First-principles data

LaAg$_3$In$_2$ [Cmmm] by LAK → theoretical band gap E$_g$ 0.00 eV